PBE0-D3(BJ) run on gas-phase reaction Co2(CO)8 → 2 Co(CO)4 (remark: not checked against measurements) finished: ΔH_diss at 298 K = 83.7 kJ mol⁻¹, reaction entropy at 298 K and 1 bar = 219 J/(mol K)
ωB97M(2)//PBE0-D3(BJ) run on gas-phase reaction [AlMe2Et]2 → 2 AlMe2Et finished: dissociation enthalpy ΔH at 298 K = 83.9 kJ mol⁻¹
CCSD(T)//PBE0-D3(BJ) run on the gas-phase reaction Mo2O4I4 → 2 MoO2I2 (remark: not checked against measurements) finished: ΔH_diss at 298 K = 31.8 kJ mol⁻¹
ωB97M-V//PBE0-D3(BJ) run on gas-phase reaction [SnCl4]2 → 2 SnCl4 (remark: the dimer is a loose pair) finished: dissociation enthalpy ΔH at 298 K = 15.7 kJ mol⁻¹, reaction Gibbs free energy at 298 K and 1 bar = -24 kJ mol⁻¹, reaction Gibbs free energy at 500 K and 1 bar = -56 kJ mol⁻¹, reaction Gibbs free energy at 700 K and 1 bar = -89 kJ mol⁻¹
CCSD(T)//PBE0-D3(BJ) run on the gas-phase reaction [ZnCl(OAc)]2 → 2 ZnCl(OAc) (remark: not checked against measurements) finished: dissociation enthalpy ΔH at 298 K = 115.1 kJ mol⁻¹
CCSD(T)//PBE0-D3(BJ) run on gas-phase reaction [Sr(NH2)2]2 → 2 Sr(NH2)2 (remark: not checked against measurements) finished: dissociation enthalpy ΔH at 298 K = 303.8 kJ mol⁻¹
CCSD(T)//PBE0-D3(BJ) run on gas-phase reaction [Y(SMe)3]2 → 2 Y(SMe)3 (remark: not checked against measurements) finished: dissociation enthalpy ΔH at 298 K = 314.2 kJ mol⁻¹
PBE0-D3(BJ) run on gas-phase reaction [Cd(NH2)2]2 → 2 Cd(NH2)2 (remark: not checked against measurements) finished: dissociation enthalpy ΔH at 298 K = 117.9 kJ mol⁻¹, reaction entropy at 298 K and 1 bar = 174 J/(mol K)
ωB97M(2)//PBE0-D3(BJ) run on the gas-phase reaction [InMe3]2 → 2 InMe3 finished: dissociation enthalpy ΔH at 298 K = 34.7 kJ mol⁻¹
CCSD(T)//PBE0-D3(BJ) run on gas-phase reaction [BMe2(OAc)]2 → 2 BMe2(OAc) (remark: not checked against measurements) finished: dissociation enthalpy ΔH at 298 K = 58.0 kJ mol⁻¹
CCSD(T)//PBE0-D3(BJ) run on gas-phase reaction [LuI3]2 → 2 LuI3 (remark: not checked against measurements) finished: dissociation enthalpy ΔH at 298 K = 210.1 kJ mol⁻¹
r²SCAN-D4//PBE0-D3(BJ) run on gas-phase reaction [TaEt5]2 → 2 TaEt5 (remark: not checked against measurements; the dimer is a loose pair) finished: dissociation enthalpy ΔH at 298 K = 6.5 kJ mol⁻¹
ωB97M(2)//PBE0-D3(BJ) run on gas-phase reaction [GaMe2Cl]2 → 2 GaMe2Cl finished: dissociation enthalpy ΔH at 298 K = 108.5 kJ mol⁻¹
ωB97M(2)//PBE0-D3(BJ) run on gas-phase reaction [TiBr4]2 → 2 TiBr4 (remark: not checked against measurements; the dimer is a loose pair) finished: dissociation enthalpy ΔH at 298 K = 13.1 kJ mol⁻¹
ωB97M-V//PBE0-D3(BJ) run on gas-phase reaction [V(vinyl)4]2 → 2 V(vinyl)4 (remark: not checked against measurements; a ground state's spin is unsure; a species has a lower, rearranged form) finished: dissociation enthalpy ΔH at 298 K = 18.0 kJ mol⁻¹, reaction Gibbs free energy at 298 K and 1 bar = -59 kJ mol⁻¹, reaction Gibbs free energy at 500 K and 1 bar = -108 kJ mol⁻¹, reaction Gibbs free energy at 700 K and 1 bar = -155 kJ mol⁻¹
ωB97M-V//PBE0-D3(BJ) run on gas-phase reaction [TaF5]2 → 2 TaF5 (remark: not checked against measurements) finished: dissociation enthalpy ΔH at 298 K = 109.3 kJ mol⁻¹, reaction Gibbs free energy at 298 K and 1 bar = 57 kJ mol⁻¹, reaction Gibbs free energy at 500 K and 1 bar = 19 kJ mol⁻¹, reaction Gibbs free energy at 700 K and 1 bar = -17 kJ mol⁻¹